{"formula": "RhNaK2H6", "sg": "P-3m1", "xc": "DFT (r2SCAN)", "ε∞ (isotropic average)": 2.674, "static refractive index n(0) averaged over directions": 1.635, "Δn (ne − no)": -0.029}
{"formula": "Cs2TaOBr3Cl2", "sg": "Fmm2", "xc": "DFT (r2SCAN)", "ε∞ (isotropic average)": 2.906, "static refractive index n(0) averaged over directions": 1.705}
{"formula": "monoclinic Ga2S3", "sg": "Cc", "case": "under 8 GPa", "experimental value": "Ga2S3 (γ, F-43m) at ambient pressure: electronic permittivity 5.8 (298 K, infrared reflectivity)", "xc": "AK13", "ε∞ (isotropic average)": 5.323, "static refractive index n(0) averaged over directions": 2.307}
{"formula": "YLaRbKTe2S2", "sg": "P2/m", "xc": "EV93", "ε∞ (isotropic average)": 5.043, "static refractive index n(0) averaged over directions": 2.246}
{"formula": "BiTlMgCl6", "sg": "P312", "case": "(11-20)-plane biaxial strain: +2.4%", "xc": "N12", "ε∞ (isotropic average)": 3.212, "static refractive index n(0) averaged over directions": 1.792}
{"formula": "ordered Na1.5Li0.5BF5", "sg": "C2/m", "xc": "r2SCAN+D3(BJ)", "ε∞ (isotropic average)": 1.720, "static refractive index n(0) averaged over directions": 1.312}
{"formula": "wurtzite ZnTe", "case": "(10-10)-plane biaxial strain: +1.2%", "experimental value": "unstrained ZnTe (cubic, F-43m): electronic permittivity 7.3 (300 K); unstrained ZnTe (zincblende, F-43m): refractive index 2.8 (at 1030 nm)", "xc": "DFT (PBEsol)", "remark": "doubtful", "ε∞ (isotropic average)": 8.820, "static refractive index n(0) averaged over directions": 2.970}
{"formula": "Sc3KCs2Te6", "sg": "C2/m", "xc": "DFT (PBEsol)", "remark": "doubtful", "ε∞ (isotropic average)": 8.496, "static refractive index n(0) averaged over directions": 2.915}
{"formula": "Al4Si4AsP3", "sg": "Cm", "xc": "DFT (PBEsol)", "remark": "doubtful", "ε∞ (isotropic average)": 10.43, "static refractive index n(0) averaged over directions": 3.229}
{"formula": "ordered Sc0.25In0.5Ga0.25N", "sg": "C2/m", "xc": "r2SCAN+D3(BJ)", "ε∞ (isotropic average)": 8.619, "static refractive index n(0) averaged over directions": 2.936}
{"formula": "ordered Mg0.2Zn0.8Se0.6Te0.4", "sg": "Cm", "case": "+2% (001) biaxial strain, out-of-plane dimension fixed", "xc": "DFT (PBEsol)", "remark": "doubtful", "ε∞ (isotropic average)": 7.571, "static refractive index n(0) averaged over directions": 2.752}
{"formula": "Bi2LuNaO6", "sg": "R3", "xc": "AK13", "remark": "doubtful", "ε∞ (isotropic average)": 5.673, "static refractive index n(0) averaged over directions": 2.382}
{"formula": "YNaAs2O7", "sg": "C2", "case": "-1% [100] uniaxial strain", "xc": "r2SCAN+D3(BJ)-ATM", "ε∞ (isotropic average)": 2.901, "static refractive index n(0) averaged over directions": 1.703}
{"formula": "SrCdSn2O6", "sg": "R3", "xc": "DFT (r2SCAN)", "ε∞ (isotropic average)": 3.967, "static refractive index n(0) averaged over directions": 1.992, "Δn (ne − no)": -0.055}
{"formula": "ordered AlP0.8Sb0.2", "sg": "I-4", "xc": "DFT (PBEsol)", "ε∞ (isotropic average)": 9.274, "static refractive index n(0) averaged over directions": 3.045}
{"formula": "AuGeAs", "sg": "R3m", "xc": "DFT (LDA)", "remark": "doubtful", "ε∞ (isotropic average)": 14.10, "static refractive index n(0) averaged over directions": 3.755}
{"formula": "InTl2RbBr4", "sg": "P2/m", "xc": "DFT (r2SCAN)", "ε∞ (isotropic average)": 4.087, "static refractive index n(0) averaged over directions": 2.022}
{"formula": "ZnAu2Cl4", "sg": "I-42m", "xc": "DFT (LDA)", "remark": "doubtful", "ε∞ (isotropic average)": 4.971, "static refractive index n(0) averaged over directions": 2.230}
{"formula": "AlGe3C3N", "sg": "Pm", "xc": "AK13", "ε∞ (isotropic average)": 6.465, "static refractive index n(0) averaged over directions": 2.543}
{"formula": "MgSnBr6", "sg": "R-3", "case": "+3% biaxial strain in the (0001) plane", "xc": "EV93", "ε∞ (isotropic average)": 4.327, "static refractive index n(0) averaged over directions": 2.080}
{"formula": "TiIn2CaO6", "sg": "R3", "case": "under 3 GPa", "xc": "r2SCAN+D3(BJ)", "ε∞ (isotropic average)": 4.528, "static refractive index n(0) averaged over directions": 2.128, "Δn (ne − no)": -0.081}
{"formula": "InTlSr2Cl2Br4", "sg": "Pm", "xc": "DFT (PBEsol)", "ε∞ (isotropic average)": 3.832, "static refractive index n(0) averaged over directions": 1.958}
{"formula": "Cu6AsN", "sg": "Fm-3m", "xc": "AM05", "remark": "doubtful", "ε∞ (isotropic average)": 10.10, "static refractive index n(0) averaged over directions": 3.179}
{"formula": "ordered Ba0.5Sr0.5Ag2S2", "sg": "C2/m", "xc": "DFT (PBEsol)", "remark": "doubtful", "ε∞ (isotropic average)": 7.897, "static refractive index n(0) averaged over directions": 2.810}